Simulation summary

formula; symmetry; case; method; surface energy γ [J m-2]
NbCo; P63/mmc; (10-10) slab, 8.6 Å film; DFT (r2SCAN); 2.8